When the gas-phase dissociative electron attachment e⁻ + GeMe(OMe)3 → GeMe(OMe)2⁻ + OCH3 is calculated with ωB97M-V//ωB97X-D3(BJ) (remark: not checked against measurements), the thermodynamic threshold energy at 0 K is 1.87 eV. We ran detailed balance with unit sticking on r2SCAN+rVV10//rev-vdW-DF2 on AlH<sub>3</sub> adsorbed on the Al-terminated RuAl(100) surface (remark: the same calculation in rev-vdW-DF2 missed its lab check on binding energies) and found that its log10 k<sub>des</sub> (s⁻¹) at 200 °C is -10.6, its log10 k<sub>des</sub> (s⁻¹) at 300 °C is -5.8 and its log10 k<sub>des</sub> (s⁻¹) at 400 °C is -2.5. We ran HSE06 ΔSCF on HSE06+D3(BJ) geometries on an O atom (bonded to 3 Hf at 2.06 to 2.11 Å; 1.5 Å into the amorphous HfO2 from the interface) in a stack of a-HfO<sub>2</sub>/1L-WS<sub>2</sub> heterostructure (remark: atoms' shifts narrowly missed their lab check; one small model of the interface) and found that its core-level shift (CLS) of O 1s from its mean binding energy at interior sites of the amorphous HfO<sub>2</sub> is -0.15 eV. We ran r2SCAN+rVV10 on one S atom on free-standing graphene with a single C vacancy (remark: r2SCAN+rVV10 missed the one such barrier measured; only between two bound sites, not for getting free) and found that its permeation barrier across the sheet relative to the landing site is 2.38 eV.